Calculated properties

## yttrium zirconium nitride (YZr4N4) [I4/m], (110)-oriented surface
r2SCAN results
surface energy: 1.91 J/m2

## intermetallic Pt2Au13 [P-1], (112)-oriented surface
r2SCAN results
surface energy: 0.98 J/m2

## HfPt3 [Pmmn], (100) surface
r2SCAN results
surface energy: 1.95 J/m2

## intermetallic Ti2VPt5 [Ibam], (211)-oriented surface
r2SCAN results
surface energy: 2.16 J/m2

## Ge3 Ni4 Si1 [P2_1/m], (102)-oriented surface, no spin
r2SCAN results
surface energy: 1.62 J/m2

## scandium nickel germanide (Sc4NiGe8) [Pmm2], (111)-oriented surface, no spin
r2SCAN results
surface energy: 1.15 J/m2

## Mg1 O6 Sr2 Te1 [C2/m], (001)-oriented surface
r2SCAN results
surface energy: 1.42 J/m2

## hafnium tin carbide (Hf3SnC2) [P6_3/mmc], (10-12)-oriented surface
r2SCAN results
surface energy: 2.06 J/m2

## intermetallic Sc2IrGa8 [P4/mmm], (100)-oriented surface
r2SCAN results
surface energy: 1.15 J/m2

## Zr4Ni2N [Fd-3m], (311) surface, no spin
r2SCAN results
surface energy: 2.13 J/m2

## magnesium zinc nitride (Mg3ZnN) [Pm-3m], (210)-oriented surface
r2SCAN results
surface energy: 1.14 J/m2

## Mn16 O48 Si15 Ti1 [P1], (-111)-oriented surface
r²SCAN+U results
surface energy: 0.86 J/m2

## bilayer Ruddlesden–Popper La3Ni2O7 [Cmcm], (111)-oriented surface
r2SCAN results
surface energy: 1.24 J/m2

## SrPdGa3 [Cmcm], (011) surface
r2SCAN results
surface energy: 0.93 J/m2

## aluminum zirconium nitride (AlZr3N2) [P6_3/mmc], (10-11)-oriented surface
r²SCAN+rVV10 results
surface energy: 2.09 J/m2

## hafnium zirconium nitride (HfZr3N) [Pmn2_1], (001)-oriented surface
r2SCAN results
surface energy: 2.07 J/m2